DFT results

## Bi on InP(001)
r2SCAN with HSE06 band edges results
remark: this method failed a lab check: a barrier's change between two contacts on one III–V crystal; this method failed a lab check: a barrier's change between two nitrides or other such compounds on Si or Ge
electron injection barrier: 0.440 eV
hole injection barrier: 0.897 eV

## Fm-3m Ag (100)/Immm K2PtS2 (011) contact
r2SCAN+rVV10 with HSE06 band edges results
remark: this method failed a lab check: a barrier's change between two metals on one substrate
electron injection barrier: 0.961 eV
hole injection barrier: 1.44 eV

## Fm-3m Co(110) on P63/mmc MoTe2(0001)
r2SCAN+rVV10 with HSE06 band edges results
remark: this method failed a lab check: a barrier's change between two metals on one substrate
electron injection barrier: 0.407 eV
hole injection barrier: 0.801 eV

## Pm-3m ZrRu (100)/P4/nmm WO3 (001) contact
r2SCAN+rVV10 with HSE06 band edges results
remark: this method failed a lab check: a barrier's change between two metals on one substrate
electron injection barrier: -0.962 eV
hole injection barrier: 2.63 eV